Computed values

[r²SCAN+rVV10//rev-vdW-DF2] the reaction Rh(acac)(CO)2* + H* → Rh(CO)2* + Hacac* on Rh(100), Hacac: acetylacetone (enol), acac: acetylacetonate (remark: the same calculation in rev-vdW-DF2 missed its lab check; DFT didn't follow the whole path): activation energy Ea (reference: reactants adsorbed separately) = 1.67 eV